First-principles data

B4 Sb3 Zn1 [P1] by r²SCAN+rVV10 → volume 17.2 Å³/atom
NaCa2Se [P4/nmm] by r2SCAN meta-GGA → calculated density 2.26 g/cm3, energy relative to competing phases 30 meV atom⁻¹, E_coh 3.07 eV/atom, DOS(EF) 0.41 per eV per atom
α-strontium hafnium selenide, (100)-oriented surface by r²SCAN+rVV10 → ionization potential 6.02 eV
Au5 O4 V1 [P-1] by r²SCAN+U → volume 15.9 Å³/atom
Mn3FeGe3 [P-1] by r2SCAN meta-GGA → volume 14.3 Å³/atom
Ag1 Ni1 P1 S4 [P42/mbc] by r²SCAN+rVV10 → calculated density 3.71 g/cm3, energy relative to competing phases 99 meV atom⁻¹, E_coh 3.68 eV/atom
Sc2Fe [P-1] by r2SCAN meta-GGA → modulus of elasticity in shear 29 GPa, Young's modulus (Y) 76 GPa
yttrium monoarsenide [F-43m], (331)-oriented surface by r2SCAN meta-GGA (remark: may be polar) → E_surf 1.02 J/m2